{"formula": "AuCa2SbS4", "sg": "Pmmm, #47", "case": "at 1.5 GPa", "xc": "PET-OMat-S (machine-learned potential)", "volume [Å³/atom]": 22}
{"formula": "SnHfS4", "sg": "P-3m1, #164", "case": "-1% uniaxial strain along [11-20]", "xc": "PBE+D3(BJ)", "energy relative to the unstrained cell [meV/atom]": 0.905, "uniaxial stress, positive in tension [GPa]": -1.316}
{"formula": "SnRu2SrO6", "sg": "P4/mmm, #123", "case": "at 8 GPa", "xc": "DFT (r2SCAN)", "density of states within about 0.2 eV of the Fermi level [states/eV per atom]": 0.851}
{"formula": "β-nickel monoaluminide", "case": "+3.6% uniaxial strain along [001], other dimensions held", "xc": "DFT (PBE)", "density of states within about 0.2 eV of the Fermi level [states/eV per atom]": 0.431, "mean Fermi velocity [10⁵ m/s]": 6.804, "energy relative to the unstrained cell [meV/atom]": 9.928, "uniaxial stress, positive in tension [GPa]": 6.657}
{"formula": "Ga3PSb2", "sg": "Imm2, #44", "xc": "DFT (PBE)", "remark": "without LO-TO splitting", "highest zone-center phonon [cm-1]": 330}
{"formula": "lanthanum yttriate", "sg": "P3m1, #156", "case": "-2.4% biaxial strain in the (11-20) plane", "xc": "DFT (PBE)", "static dielectric constant": 23, "observed": "LaYO3 (Pnma): static permittivity 29 (film, La2O3 and Y2O3 combined 1:1)"}
{"formula": "PbSn4S5", "sg": "I4/mmm", "case": "on the lattice of PbSn4Se5", "xc": "hybrid DFT (HSE06)", "computed smallest direct gap [eV]": 0.353}
{"formula": "Al5Ag2Co", "sg": "P-3m1, #164", "case": "+0.8% uniaxial strain along [0001]", "xc": "DFT (PBE)", "mean transverse strain [%]": -0.203}
{"formula": "ZnBaNF", "sg": "P4/nmm, #129", "xc": "LAK", "volume [Å³/atom]": 17}
{"formula": "Zn3CdMgTe5", "sg": "R3m, #160", "xc": "PBE+D4", "volume [Å³/atom]": 31}
{"formula": "GeBi2Sb2S7", "sg": "P3m1, #156", "xc": "DFT-LDA", "remark": "doubtful: it includes the strain energy of another functional's geometry", "formation energy [eV/atom]": -0.4}
{"formula": "InAg2", "sg": "P6_3/mmc, #194", "xc": "DFT (r2SCAN)", "density [g/cm³]": 9.580, "mean distance to the nearest neighbour [Å]": 2.805, "lattice constant a [Å]": 4.781, "lattice constant c [Å]": 5.789, "mean distance from the Ag site to its first shell of neighbours [Å]": 3.038}